Simulation summary

Q: What does DFT (PBE) give for monoclinic Ge4HfSi4Ti2Zr (space group P2, no. 3) (remark: doubtful: it includes the strain energy of another functional's geometry)?
A: The ZrTiSi2Ge2–HfTiSi2Ge2 mixing energy (P2 endmembers as reference) is -0.787 meV atom⁻¹.